Within HSE06 on r2SCAN geometries, a Zn atom (bonded to 4 O; 3.98 Å from the defect) at an O vacancy (charge +2; the missing O was bonded to 4 Zn; nearest metals Zn at 1.9 Å, Zn at 2.0 Å, Zn at 2.2 Å, Zn at 2.5 Å and Zn at 3.4 Å) in a-InGaZnO (In:Ga:Zn = 1:1:4) (remark: such values missed their lab check; a learned potential made the glass; includes a lasting rearrangement of the glass) is found to have a ⁶⁷Zn quadrupole coupling constant (C_Q) of 50.2 MHz. Within r²SCAN, a Zn atom (bonded to 4 O; 3.20 Å from the defect) at interstitial H (charge +1; as a hydroxyl; nearest metals In at 2.6 Å, Zn at 2.6 Å, In at 2.7 Å, In at 2.7 Å and In at 3.0 Å) in amorphous In-Zn oxide (In:Zn = 2:1) (remark: such values missed their lab check; a learned potential made the glass; includes a lasting rearrangement of the glass) is found to have a ⁶⁷Zn quadrupole coupling constant (C_Q) of 18.9 MHz and a ηQ of 0.81.